Computed values

the aqueous cleavage of the Si-Br bond of SiH3-Br by HF, 3 further explicit waters, etchant at 1 mol/L, an alternative to the lowest path found, direct path with no adduct by PBE0-D3(BJ)/SMD//B3LYP-D4 (remark: this method missed its lab check) => Gibbs energy of activation at 25 °C taken as the largest increase from the reactants or any preceding minimum 29.1 kJ mol⁻¹